Task: estimate the r2SCAN+rVV10 result for the reaction AsH3(g) → AsH2* + H* (dissociative adsorption) at the two atoms of one dimer (bare Si and bare Si) on clean Si(001)-(2×1) under −3.0% biaxial strain (surface supercell of 2.22 nm²) (remark: not checked against measurements).
Answer: E_ads before reaction (negative = bound) -1.02 eV and E_rxn (product vs. separated reactants) -2.46 eV

Q: What does RPBE//r2SCAN+rVV10 give for the reaction N-H* + AlMe2Cl → N-AlMeCl* + CH4 (first ligand exchange) on AlN(10-10) fully covered by NH2 on the top Al sites and H on the top N sites, one per site (surface supercell of 0.93 nm²) (remark: not checked against measurements)?
A: The E_ads before reaction (negative = bound) is -0.53 eV, the reaction energy from separated reactants to separated products is -1.80 eV, the ΔE_rxn from the separated reactants to the separated products, at the most favourable site found is -1.65 eV, the energy of reaction from isolated reactants to adsorbed products, before any product desorbs is -1.74 eV and the energy needed to release the adsorbed product into the gas phase is -0.07 eV.

Task: estimate the RPBE//r2SCAN+rVV10 result for the ligand transfer F* + Hacac → acac* + HF, which hands acac to a top Zr atom (originally bonded to 6 F) on beta-ZrF4 (-111) (cell area 1.80 nm²) (remark: not checked against measurements).
Answer: E_ads before reaction (negative = bound) -0.13 eV, reaction energy from the separated reactants to the separated products 0.27 eV, energy of reaction from the isolated reactants to the adsorbed products, without desorption 0.86 eV and energy of the desorbed gaseous product relative to its adsorbed state -0.59 eV

Task: estimate the r2SCAN+rVV10 result for the reaction AsH3(g) → AsH2* + H* (dissociative adsorption; AsH2 goes to the Ge atom and H to the Sn atom) at neighbouring atoms of two dimers in one row (bare Ge and bare Sn) on 2×1-reconstructed clean Ge(001) (surface supercell of 2.56 nm²) (remark: not checked against measurements; the adsorbed state is at another site).
Answer: E_ads before reaction (negative = bound) -0.87 eV

Task: estimate the RPBE//r2SCAN+rVV10 result for the reaction O-H* + ZnEt2 → O-ZnEt* + C2H6 (first ligand exchange) on hydroxylated m-HfO2(001) with 7.6 bridging OH groups per nm² (surface supercell of 1.06 nm²) (remark: not checked against measurements).
Answer: E_ads before reaction (negative = bound) 0.54 eV, reaction energy from separated reactants to separated products -1.23 eV, energy of reaction from isolated reactants to adsorbed products, before any product desorbs -1.00 eV and energy needed to release the adsorbed product into the gas phase -0.24 eV

Q: What does RPBE//r2SCAN+rVV10 give for the reaction HfCp(NMe2)3 → Hf(C5H5)(NMe2)2* + NMe2* (dissociative adsorption) on clean TiN(100) (surface supercell of 1.16 nm²) (remark: not checked against measurements; its electronic state is in doubt)?
A: The E_ads before reaction (negative = bound) is 1.68 eV and the E_rxn (product vs. separated reactants) is 1.07 eV.

Q: What does rev-vdW-DF2//r2SCAN+rVV10 give for the reaction SiH3CH3(g) → SiH2CH3* + H* (dissociative adsorption) at the two atoms of one dimer (bare Si and bare Si) on clean (2×1)-reconstructed Si0.5Ge0.5(001) (surface supercell of 2.46 nm²) (remark: not checked against measurements; one random arrangement of the alloy)?
A: The E_ads before reaction (negative = bound) is -0.42 eV and the E_rxn (product vs. separated reactants) is -1.98 eV.

Q: What does RPBE//r2SCAN+rVV10 give for the reaction SiHCl3(g) → SiHCl2* + Cl* (dissociative adsorption) at the two atoms of one dimer (bare Si and bare Si) on H-covered silicon (001) surface with 2×1 periodicity, apart from the reaction site, containing one Ga atom in the nearest like top-layer site not bonded to the reaction site (no hydrogen adsorbed on gallium, 2.36 nm^2 supercell) (remark: not checked against measurements)?
A: The E_ads before reaction (negative = bound) is 0.17 eV and the E_rxn (product vs. separated reactants) is -1.53 eV.